Calculated properties

When the reaction O-H* + Hf(NMe2)4 → O-Hf(NMe2)3* + HNMe2 (Hf(NMe2)4 = tetrakis(dimethylamido)hafnium) at a full inhibitor layer of benzotriazole (bound by benzotriazole + OH* → C6H4N3* + H2O; 4.2 per nm²) on OH-terminated amorphous HfO$_2$ (6.7 OH nm⁻²) (1.19 nm² supercell) is calculated with optB88-vdW//r2SCAN+rVV10 (remark: not checked against measurements; a surface atom is drawn up, over an unknown barrier; one patch of a glass that a learned potential made), the reaction energy (from the separated reactants to the adsorbed products) is 0.96 eV and the reaction energy (from the separated reactants to the separated products) is 1.11 eV.
When the reaction Mo(cht)(CO)3 → Mo(cht)(CO)2* + CO* (Mo(cht)(CO)3 = tricarbonyl(cycloheptatriene)molybdenum) at a full inhibitor layer of trimethoxy(propyl)silane (bound by Si(nPr)(OMe)3 → SiC5H13O2* + CH3O*; 1.7 per nm²) on bare TiN(100) (1.78 nm² cell) is calculated with optB88-vdW//r2SCAN+rVV10 (remark: not checked against measurements), the reaction energy (from the separated reactants to the adsorbed products) is -0.03 eV.
We ran ωB97M-V//r2SCAN+rVV10 on the reaction O-H* + NiCp2 → O-Ni(C5H5)* + CpH (NiCp2 = bis(cyclopentadienyl)nickel) on methylated a-SiO$_2$ (SiOCH model) with 2.8 Si-CH$_3$ and 1.4 OH per nm² (1.45 nm² supercell) (remark: not checked against measurements; one patch of a glass that a learned potential made; the slab may have a lower form) and found that its reaction energy (from the separated reactants to the adsorbed products) is -0.31 eV, its reaction energy (from the separated reactants to the separated products) is 0.31 eV, its reaction energy (from the separated reactants to the separated products, with the surface annealed) is 0.16 eV and its desorption energy of the gaseous product is 0.62 eV.
When the reaction RuO4 → RuO3* + O* at a full inhibitor layer of octylphosphonic acid (bound by OctPO3H2 → PC8H18O3* + ½ H2; 5.7 per nm²), less one molecule per cell, on bare ruthenium(0001) (1.57 nm² supercell) is calculated with optB88-vdW//r2SCAN+rVV10 (remark: not checked against measurements; other bonds change too; the reference layer relaxed to a lower form), the reaction energy (from the separated reactants to the adsorbed products) is -2.58 eV.